* a rearranged form of bare β-Si3N4(0001), after adsorbing 4.0 Cl per nm², 1.50 nm² cell: HSE06//r2SCAN+rVV10 (remark: a rebuilt layer, which a real surface needn't reach) E_HOMO of the slab's top half (vs. vacuum level) -6.53 eV, conduction band edge of the slab's upper half on the absolute (vacuum) scale -4.14 eV